We ran DFT-r2SCAN on monoclinic NaGeSbO5 in C2/c and found that its shear modulus G is 53.1 GPa, its tensile modulus is 136 GPa, its negative ratio of transverse to axial strain is 0.28, its crystallographic density Dx is 5.00 g/cm3, its bulk modulus B is 98.2 GPa and its universal anisotropy is 2.1. We ran DFT-r2SCAN on Hf2NbRh in P4/mmm and found that its shear modulus G is 46.0 GPa, its tensile modulus is 126 GPa, its negative ratio of transverse to axial strain is 0.37, its crystallographic density Dx is 12.4 g/cm3, its bulk modulus B is 155 GPa and its universal anisotropy is 3.5.